{"compound": "Be2 S3 Zn1", "space_group": "I-4m2", "system": "temperature: 300", "method": "r²SCAN", "lattice thermal conductivity along the c axis at 300 K (BTE, r2SCAN) [W/m·K]": 18.04}
{"compound": "Au2 Pd1 Se4 Si1", "space_group": "Ibam", "system": "temperature: 300", "method": "r²SCAN+rVV10", "lattice thermal conductivity along the c axis at 300 K (BTE, r2SCAN) [W/m·K]": 2.92}
{"compound": "ZnPo", "space_group": "F-43m", "system": "temperature: 300", "method": "r²SCAN+rVV10", "lattice thermal conductivity along the c axis at 300 K (BTE, r2SCAN) [W/m·K]": 10.83}
{"compound": "As2 Be3 Si1 Te2", "space_group": "P-4m2", "system": "temperature: 300", "method": "r²SCAN", "lattice thermal conductivity along the c axis at 300 K (BTE, r2SCAN) [W/m·K]": 25.95, "relative increase in r²SCAN κ_lat at T = 300 K on removing phonon-isotope scattering [%]": 39.6}
{"compound": "O8 Sn3 Zr1", "space_group": "P2/m", "system": "temperature: 300", "method": "r²SCAN", "lattice thermal conductivity along the c axis at 300 K (BTE, r2SCAN) [W/m·K]": 26.84}
{"compound": "zinc-blende germanium carbide", "system": "temperature: 300, grain: 20", "method": "r²SCAN", "lattice thermal conductivity along the c axis at 300 K (BTE, r2SCAN) [W/m·K]": 286.72}
{"compound": "tungsten(VI) oxide", "space_group": "Aea2", "system": "temperature: 300", "method": "r²SCAN", "lattice thermal conductivity along the c axis at 300 K (BTE, r2SCAN) [W/m·K]": 2.98}
{"compound": "As1 Mg1 Na1", "space_group": "P4/nmm", "system": "temperature: 300", "method": "r²SCAN+rVV10", "lattice thermal conductivity along the c axis at 300 K (BTE, r2SCAN) [W/m·K]": 1.71}
{"compound": "BiSbTe3", "space_group": "P21/m", "system": "temperature: 300", "method": "r²SCAN+rVV10", "lattice thermal conductivity along the c axis at 300 K (BTE, r2SCAN) [W/m·K]": 0.59, "observed": "BiSbTe3 (R-3m): thermal conductivity 1 W/(m K) (lattice part, p-type)"}
{"compound": "K1 Li1 Na1 P7", "space_group": "P-1", "system": "temperature: 300", "method": "r²SCAN", "lattice thermal conductivity along the c axis at 300 K (BTE, r2SCAN) [W/m·K]": 0.82}
{"compound": "YAP (yttrium orthoaluminate)", "system": "temperature: 300, grain: 20", "method": "r²SCAN", "lattice thermal conductivity along the c axis at 300 K (BTE, r2SCAN) [W/m·K]": 12.53, "observed": "thermal conductivity 11 W/(m K) (orthorhombic)"}
{"compound": "Ir1 P1 Se1", "space_group": "P2_13", "system": "temperature: 300", "method": "r²SCAN", "lattice thermal conductivity along the c axis at 300 K (BTE, r2SCAN) [W/m·K]": 39.44, "relative increase in r²SCAN κ_lat at T = 300 K on removing phonon-isotope scattering [%]": 4.2}
{"compound": "Cd1 In1 Sb1 Te1", "space_group": "R3m", "system": "temperature: 300", "method": "r²SCAN", "lattice thermal conductivity along the c axis at 300 K (BTE, r2SCAN) [W/m·K]": 5.87}
{"compound": "Mg4Ta2WO12", "space_group": "R-3", "system": "temperature: 300", "method": "r²SCAN", "lattice thermal conductivity along the c axis at 300 K (BTE, r2SCAN) [W/m·K]": 6.79}
{"compound": "tantala", "space_group": "Pmmn", "system": "temperature: 300", "method": "r²SCAN", "lattice thermal conductivity along the c axis at 300 K (BTE, r2SCAN) [W/m·K]": 17.25, "observed": "Ta2O5 (phase not stated): thermal conductivity 0.2 W/(m K) (thin film coating, photothermal displacement)"}
{"compound": "As2 Ga1 Ge1 K1", "space_group": "R3m", "system": "temperature: 300", "method": "r²SCAN+rVV10", "lattice thermal conductivity along the c axis at 300 K (BTE, r2SCAN) [W/m·K]": 3.64}